Computed values

r2SCAN on r2SCAN+rVV10 geometries run on pristine RuAl (110) facet, intact adsorbed O2, coverage 1.00 per nm² (remark: at best metastable, as a reacted form is lower) finished: work function after adsorption = 5.14 eV